Calculated properties

methylated amorphous SiO2 (a model of SiOCH), with 2.8 Si-CH3 and 1.4 OH per nm², reaction O-[C3H9Si]* + Ta(NtBu)(NMe2)3 → O-Ta(NtBu)(NMe2)2* + [C3H9Si]NMe2 (Ta(NtBu)(NMe2)3 = (tert-butylimido)tris(dimethylamido)tantalum) at a full inhibitor layer of (dimethylamino)trimethylsilane (bound by SiMe3(NMe2) + H* → SiC3H9* + C2H7N; 0.7 per nm²), 1.45 nm² cell, gas at 10 Pa by transition-state theory on ωB97M-V//r2SCAN+rVV10 (remark: not checked against measurements; from a constrained structure, not a true saddle; one patch of a glass that a learned potential made; the slab may have a lower form; with estimated vibrations) => log10[k(250 °C)/s⁻¹] for the adsorbed precursor state reacting -3.2